First-principles data

Crystal, Symmetry, Case, Theory, ΔH_sol(Mg on Ge site) [eV], E_sol(Mg_Ge) at the solubility limit [eV], Misfit volume of substitutional magnesium on the germanium sublattice [Å^3], Mg–vacancy binding energy for Mg on the Ge site [eV]
Hf3Ge2, P4/mbm, dilute Mg solute, r2SCAN meta-GGA, 1.77, 1.77, 6.0, -0.38